Calculated properties

formula	space group	theory	cell volume per atom [A^3/atom]
ZnSc2Se4	Fd-3m	GGA-PBEsol	23